{"formula": "boron trisulfide", "sg": "Cmc2₁, No. 36", "case": "[100] axis strained by +1%, remaining dimensions unchanged", "xc": "r2SCAN", "static dielectric constant": 7.9}
{"formula": "NiZrF₆", "sg": "Fm3̄m, No. 225", "case": "under biaxial strain of -0.75% in the (001) plane", "xc": "r2SCAN", "mean atomic volume [Å3/atom]": 15.8}
{"formula": "AgZn₂AlSO₃", "sg": "Cm, No. 8", "xc": "LMBJ", "harmonic average of the effective mass of holes over crystal directions [mₑ]": 2.931}
{"formula": "Zn₂ZrO₄", "sg": "Fd3̄m, No. 227", "xc": "PBEsol", "ν (Hill average)": 0.381, "vL (polycrystal) [km/s]": 6.240, "aggregate shear-wave velocity VS [km/s]": 2.738, "θD from elastic constants [K]": 405.7}
{"formula": "CdZrO3", "sg": "Pnma", "xc": "GW (G0W0 from r²SCAN)", "computed VBM–CBM gap [eV]": 3.97}
{"formula": "Cs₂Li₂SeTe", "sg": "P4mm, No. 99", "xc": "PET-MAD-S 1.6 (machine-learned potential)", "wavenumber of the lowest-lying optical phonon at the Brillouin zone centre (negative if imaginary) [cm-1]": 50.84}
{"formula": "SrTi₂Ir₃", "sg": "P4/mmm, No. 123", "xc": "SevenNet-l3i5 (machine-learned potential)", "ΔEf [eV atom⁻¹]": -0.70}
{"formula": "stannite Cu2HgSiTe4", "sg": "I-42m", "xc": "HSE06", "mean atomic volume [Å3/atom]": 28.2}
{"formula": "TiCu₄Al", "sg": "F4̄3m, No. 216", "xc": "HSE06", "computed VBM–CBM gap [eV]": 0.00}
{"formula": "Cu₆InSn", "sg": "Fm3̄m, No. 225", "xc": "PBEsol", "mean atomic volume [Å3/atom]": 13.7}
{"formula": "Cu₂HfBr₆", "sg": "R3̄, No. 148", "xc": "PBEsol", "elastic constant C44 [GPa]": 5.75, "ν (Hill average)": 0.293, "vL (polycrystal) [km/s]": 2.326, "aggregate shear-wave velocity VS [km/s]": 1.258, "θD from elastic constants [K]": 140.6}
{"formula": "Ba₂LaRuO₆", "sg": "P1̄, No. 2", "xc": "rev-vdW-DF2", "remark": "not the ground state", "magnetization M [μ_B/atom]": 0.30}
{"formula": "Ti2NiAl3", "sg": "P3m1", "xc": "HSE06", "computed VBM–CBM gap [eV]": 0.00}
{"formula": "Rb₂HgTe", "sg": "Fm3̄m, No. 225", "xc": "PBEsol", "static dielectric constant": 14.1}
{"formula": "Ca2CdSe2F2", "sg": "P-4m2", "xc": "GLLB-SC", "computed lowest direct bandgap [eV]": 3.621}
{"formula": "Ca2AuBi", "sg": "Fm-3m", "case": "-1.5% biaxial strain in the (001) plane", "xc": "PBEsol", "wavenumber of the lowest-lying optical phonon at the Brillouin zone centre (negative if imaginary) [cm-1]": 34.51}